[rev-vdW-DF2] dissociation of adsorbed CoH(PF3)4 into adsorbed Co(PF3)4 and H on Co/Si-terminated CoSi(100) with 5.1 preadsorbed P atoms per nm², slab area 1.56 × 10⁻¹⁴ cm² per cell: Co-H distance in the transition state (breaking bond) = 2.19 Å, magnitude of the transition state's imaginary frequency (rigid slab) = 527 cm-1, net Bader charge on the adsorbate in the transition state = -0.45 e, zero-point correction to the forward barrier = -0.13 eV